clean Si(100)-p(2×2) asymmetric-dimer surface after addition of 10.2 Cl/nm², one impact of a neutral 25 eV Ar atom, incident along the normal, aimed at a point 0.1 Å from the middle of the widest gap between the top atoms, on a line that passes 0.29 Å from Cl 1.1 Å below the top and 0.60 Å from Si 3.0 Å below the top, slab at 0 K, depths below the host's highest atom, negative above it by r2SCAN molecular dynamics (remark: one trajectory, not a mean) → shortest projectile–atom distance in the 1.2 fs snapshot 3.66 angstrom, shortest projectile–atom distance in the 7.1 fs snapshot 3.01 angstrom, shortest projectile–atom distance in the 13.1 fs snapshot 2.37 angstrom, shortest projectile–atom distance in the 19.4 fs snapshot 1.80 angstrom, shortest projectile–atom distance in the 24.2 fs snapshot 1.60 angstrom, shortest projectile–atom distance in the 34.3 fs snapshot 2.19 angstrom
pristine platinum (111) surface, one impact of a neutral 6.8 eV Xe atom, incident at 45° from the normal, on a line that passes 0.44 Å from Pt at the top and 1.89 Å from Pt at the top, slab at 0 K, depths below the host's highest atom, negative above it by r2SCAN molecular dynamics (remark: one trajectory, not a mean) → shortest projectile–atom distance in the 1.3 fs snapshot 4.44 angstrom, shortest projectile–atom distance in the 24 fs snapshot 3.82 angstrom, shortest projectile–atom distance in the 44.4 fs snapshot 3.30 angstrom, shortest projectile–atom distance in the 64.8 fs snapshot 2.83 angstrom, shortest projectile–atom distance in the 85.8 fs snapshot 2.48 angstrom, shortest projectile–atom distance in the 108.8 fs snapshot 2.40 angstrom